Simulation summary

Q: What does DFT-r2SCAN give for CrAu4 (I4/m) (remark: metallic, and in good metals electrons carry most of the heat)?
A: The electronic thermal conductivity by Wiedemann Franz at 300 K (PBEsol) is 92 W/(m K), the bulk over shear modulus is 3.86, the longitudinal sound speed is 3.44 km/s, the transverse sound speed is 1.51 km/s, the mean sound speed is 1.70 km/s, the Debye temperature is 197 K and the minimum lattice thermal conductivity is 0.54 W/(m K).

Q: What does r2SCAN shifted to the HSE06 gap give for CsBiTeO6 (P312)?
A: The onset of direct absorption at 1 per μm is 3.63 eV, the computed onset above band gap is 0.61 eV, the onset of direct absorption at 10 per μm is 3.92 eV, the direct absorption at 589 nm is 0.00 per μm and the efficiency of an ideal solar cell 0.5 μm thick by direct absorption is 1.1 %.